formula	symmetry	functional	E_f [eV/atom]
Ti3Au2ZnGa6	P4/mmm	r²SCAN+rVV10	-0.43
Sr16PdTi15O48	Fm-3m	HSE06	-3.16